Calculations on the Cl–Ta complex (Cl_O–Ta_Zr) in m-zirconia (charge 0, spin 1, on the O site with 3 Zr at a mean 2.09 Å, about C1 symmetry, nucleus: Zr with 6 O at 2.03 to 2.26 Å and 1 Cl at 2.61 Å, 3.63 Å from the atom with the most spin) with HSE06 (remark: not checked against measurements; the sign means little, as η is near 1) yield a quadrupole coupling eQVzz/h of ⁹¹Zr of -36.3 MHz and a field-gradient asymmetry η of 0.94.